Simulation summary

N_Si–H complex near the Si(001)/Al2O3 interface, at a depth of 3.5 Å in Si, measured from interface 1 between its upper (001) face and Al2O3 by r2SCAN (remark: one site in one model; includes a wider rearrangement of the stack; not checked against measurements) => binding energy (positive if bound) relative to a free H atom (charge +1 before and after) 2.17 eV
gas-phase reaction P(tBu)3 → PH(tBu)2 + Me2C=CH2 by ωB97M(2)//PBE0-D3(BJ) (remark: not checked against measurements) => reaction enthalpy at 298 K 39.4 kJ/mol
Cl-terminated Si(100)-(2×1), one Cl per dimer atom, etch step (*Si)GeCl3 + Cl(g) → *Si• + GeCl4(g) (Cl• breaking the last Ge-Si back bond, from the Ge side; once the site has reacted with 2 Cl2; Ge in place of the reacting Si atom), surface area of 1.18 nm² per cell by r2SCAN+rVV10 (remark: this method missed its lab check on barriers; a lower path may exist; includes the strain of a crowded layer; semilocal DFT tends to lower or remove radicals' barriers) => activation barrier (from the adsorbed state) 0.44 eV
Co/Si-terminated CoSi(100) with one Co atom 0.9 Å below the surface replaced by Ru by BEEF-vdW on rescaled rev-vdW-DF2 geometries (remark: the same calculation in rev-vdW-DF2 missed its lab check on pure metals) => segregation energy (from the like site 4.3 Å deep, negative if this site is favored) -0.36 eV
bare molybdenum(110), reaction [C4H9S]* + SiH2(NEt2)2 → NEt2* + [C4H9S]SiH2(NEt2) (SiH2(NEt2)2 = bis(diethylamino)silane) at a full inhibitor layer of butanethiol (bound by BuSH → C4H9S* + ½ H2; 5.9 per nm²), at a gas pressure of 10 Pa, in a 1.54 nm² simulation cell by transition-state theory on r2SCAN+rVV10 (remark: not checked against measurements; a structure isn't fully relaxed; from a constrained structure, not a true saddle; the final products' energy is unknown; with estimated vibrations) => log10 of the net rate per site in s⁻¹, ignoring competing reactions (150 °C) -85.8, log10 of the net rate per site in s⁻¹, ignoring competing reactions (250 °C) -70.1, log10 of the net rate per site in s⁻¹, ignoring competing reactions (350 °C) -59.3
amorphous In-Ga-Zn oxide (In:Ga:Zn = 5:1:3), In atom (with a share of the trapped electrons; neighbours O at 2.20, 2.21, 2.23 and 2.23 Å; nearest metal In at 2.99 Å; 1.8 Å from the defect) at an O vacancy (charge 0; the missing O was bonded to 4 In; nearest metals In at 1.8 Å, In at 2.2 Å, In at 2.3 Å, In at 2.5 Å and In at 3.7 Å) by r2SCAN (remark: not checked against measurements; a learned potential made the glass; with the core hole its sign may differ) => initial-state In 1s binding-energy shift (relative to its element's mean in the defect-free film) 0.31 eV, initial-state In 1s binding-energy shift (relative to the same atom without the defect) 0.15 eV
GaN capped with Si3N4 on its polar surfaces, Si atom (bonded to 4 N at 1.69 to 1.80 Å; 2.0 Å into the amorphous Si3N4 from the interface at the N face (000-1) of GaN) in a stack by PBEsol ΔSCF on HSE06 geometries (remark: atoms' shifts narrowly missed their lab check; one small model of the interface; the frozen core made Si's shifts 12% too large in test molecules) => core-level Si 2p binding-energy shift (relative to the mean line inside the amorphous Si3N4) -0.14 eV, initial-state part of the Si 2p shift (relative to the mean line inside the amorphous Si3N4) -0.13 eV, final-state (screening) part of the Si 2p shift (relative to the mean line inside the amorphous Si3N4) -0.01 eV
amorphous WO3 with an OH density of 4.1 nm⁻², as a model of native W oxide, reaction O-H* + MoCp2H2 → O-MoH2(C5H5)* + CpH (MoCp2H2 = bis(cyclopentadienyl)dihydridomolybdenum), at a gas pressure of 10 Pa, in a 1.46 nm² simulation cell by transition-state theory on optB88-vdW//r2SCAN+rVV10 (remark: r2SCAN+rVV10 missed its lab check on sticking probabilities; one patch of a glass that a learned potential made) => Arrhenius activation energy of the reaction from the adsorbed state (250 °C) 0.86 eV, log10 of the rate constant of the reaction from the adsorbed state in s⁻¹ (250 °C) 4.1, log10 of the reverse rate constant in s⁻¹ (250 °C) 10.7, log10 of the reaction probability per collision (250 °C) -2.9